## Pb2Zn2S3Te (R3m), on the lattice of Pb2Cd2S3Te
MS1 results
calculated direct band gap: 1.202 eV